1. Re at the Cu Σ11 (113) symmetric tilt GB with [1$\bar{1}$0] tilt axis (fcc), one impurity atom per 0.85 nm²: DFT-r2SCAN (remark: not checked against measurements) FS segregation energy with the solute in its most stable site on either fracture surface, substitutional site in bulk Cu as zero (negative = bound) -0.14 eV